Relaxed structures from a DFT study of the reaction Si2H6(g) → SiH3* + SiH3* (dissociative adsorption; SiH3 goes to the N atom and SiH3 to the In atom) at two bonded surface atoms (bare In and bare N) on clean InN(10-10)

They can include metastable forms and reference structures, such as a clean host or a free molecule. Learned potentials proposed many of the starting structures, and made any amorphous part.

A slab (H22In48N48Si2), relaxed in r2SCAN+rVV10 with the first 48 atoms held:
120
Lattice="14.1508 0 0 0 11.4112 0 0 0 25" pbc="T T F"
H 0 5.147 6
H 3.538 5.147 6
H 7.075 5.147 6
H 10.613 5.147 6
H 0 10.852 6
H 3.538 10.852 6
H 7.075 10.852 6
H 10.613 10.852 6
H 0 2.487 6.701
H 3.538 2.487 6.701
H 7.075 2.487 6.701
H 10.613 2.487 6.701
H 0 8.193 6.701
H 3.538 8.193 6.701
H 7.075 8.193 6.701
H 10.613 8.193 6.701
In 0 0 7.658
In 3.538 0 7.658
In 7.075 0 7.658
In 10.613 0 7.658
N 0 2.165 7.658
N 3.538 2.165 7.658
N 7.075 2.165 7.658
N 10.613 2.165 7.658
In 0 5.706 7.658
In 3.538 5.706 7.658
In 7.075 5.706 7.658
In 10.613 5.706 7.658
N 0 7.87 7.658
N 3.538 7.87 7.658
N 7.075 7.87 7.658
N 10.613 7.87 7.658
In 1.769 2.853 8.68
In 5.307 2.853 8.68
In 8.844 2.853 8.68
In 12.382 2.853 8.68
N 1.769 5.018 8.68
N 5.307 5.018 8.68
N 8.844 5.018 8.68
N 12.382 5.018 8.68
In 1.769 8.558 8.68
In 5.307 8.558 8.68
In 8.844 8.558 8.68
In 12.382 8.558 8.68
N 1.769 10.723 8.68
N 5.307 10.723 8.68
N 8.844 10.723 8.68
N 12.382 10.723 8.68
N 1.783 2.14 10.709
N 5.307 2.123 10.689
N 8.83 2.14 10.709
N 12.382 2.133 10.706
In 1.767 5.654 10.732
In 5.307 5.673 10.714
In 8.846 5.654 10.732
In 12.382 5.653 10.742
N 1.777 7.833 10.705
N 5.307 7.845 10.703
N 8.836 7.834 10.705
N 12.382 7.833 10.704
In 1.771 11.369 10.736
In 5.307 11.36 10.733
In 8.842 11.369 10.736
In 12.382 11.362 10.737
In 0.007 2.843 11.697
In 3.569 2.823 11.729
In 7.045 2.823 11.728
In 10.606 2.843 11.697
N 3.557 4.985 11.747
N 7.057 4.986 11.747
In 0.004 8.548 11.696
In 10.61 8.548 11.696
In 3.543 8.566 11.704
In 7.07 8.566 11.705
N 0.005 4.999 11.773
N 10.608 4.999 11.773
N 0.002 10.702 11.762
N 3.538 10.716 11.77
N 7.075 10.716 11.77
N 10.612 10.702 11.762
N 0.003 2.113 13.783
N 10.61 2.113 13.783
N 3.593 2.161 13.794
N 7.02 2.161 13.793
In 3.492 5.65 13.795
In 7.121 5.65 13.796
N 0.007 7.815 13.783
N 3.549 7.802 13.769
N 7.065 7.802 13.77
N 10.606 7.815 13.783
In 0.005 5.659 13.894
In 10.608 5.659 13.894
In 0.002 11.366 13.878
In 3.553 11.399 13.885
In 7.06 11.399 13.884
In 10.612 11.367 13.878
In 1.79 2.97 14.542
In 8.823 2.969 14.542
In 12.382 2.992 14.546
In 1.784 8.707 14.534
In 8.829 8.707 14.534
In 12.382 8.697 14.542
In 5.307 8.677 14.622
N 1.786 5 14.825
N 8.827 4.999 14.825
N 12.382 5.014 14.827
N 1.779 10.727 14.806
N 5.307 10.712 14.827
N 8.834 10.728 14.806
N 12.382 10.718 14.815
N 5.307 5.015 14.861
In 5.306 2.768 14.992
H 5.3 7.271 16.298
Si 5.306 5.726 16.426
H 4.086 5.457 17.224
H 6.533 5.466 17.218
Si 5.328 1.798 17.379
H 4.126 0.95 17.591
H 6.551 0.975 17.564
H 5.33 2.856 18.429
